Computed values

Within transition-state theory on rev-vdW-DF2//r2SCAN+rVV10 (no better than guessing on published processes), the initial uptake of MoCl5 after the inhibitor acetylacetone (enol) (100 Pa; a full layer wherever it stays) on bare cobalt(0001) versus amorphous SiO2, OH coverage 4.1 nm⁻² (precursor partial pressure 10 Pa) (remark: this method missed its lab check on sticking probabilities; first steps on ideal surfaces, not a film's selectivity; one patch of a glass that a learned potential made; the slab has a lower form; this approach missed its lab check on selectivity; uptake on Co(0001) is rough; uptake on SiO2 may be too low) is found to have a log10(R_Co(0001)/R_SiO2) for uptake at 550 °C of 2.8.